Computed values

Compound, Space group, Functional, Result, observed
α-Cs3Sb2Cl9, P-3m1, r2SCAN+rVV10, mass per unit volume 3.55 g/cm^3; energy relative to competing phases -17 meV atom⁻¹; E_coh 3.13 eV atom⁻¹, -
ZnLi2Te2, "Ibam, orthorhombic", r2SCAN+rVV10, mass per unit volume 4.69 g/cm^3; E_coh 2.81 eV atom⁻¹, -
CdHg2BrF5, "P3m1, trigonal", r2SCAN+D4, mass per unit volume 8.03 g/cm^3; energy relative to competing phases 61 meV atom⁻¹, -
AlAuS2, "I-42d, tetragonal", vdW-DF-cx, mass per unit volume 5.79 g/cm^3, -
Mg2B, "Pnma, orthorhombic", PBEsol, mass per unit volume 2.22 g/cm^3; DOS at EF 0.35 per eV per atom, -
MoBi2O6, "Fmm2, orthorhombic", r2SCAN+rVV10, mass per unit volume 8.24 g/cm^3; energy relative to competing phases 15 meV atom⁻¹; E_coh 4.92 eV atom⁻¹, "MoBi2O6 (γ, Pca21): density 8.26 g/cm³ (observed density)"
vacancy-ordered double perovskite cesium tin(IV) bromide, "Fm-3m, cubic", r2SCAN+rVV10, mass per unit volume 4.58 g/cm^3; energy relative to competing phases -88 meV atom⁻¹; E_coh 3.01 eV atom⁻¹, -
SbF3, P212121, r2SCAN+rVV10, mass per unit volume 4.82 g/cm^3; energy relative to competing phases 17 meV atom⁻¹; E_coh 3.86 eV atom⁻¹, "SbF3 (Ama2): density 4.38 g/cm³ (288 to 298 K), cohesive energy 3.66 eV per atom (heats of formation)"